Computed values

## CaCuSb in P-62m
DFT-PBEsol results
rise of pressure for each kelvin at fixed volume and 300 K by PBEsol: 3.99 MPa/K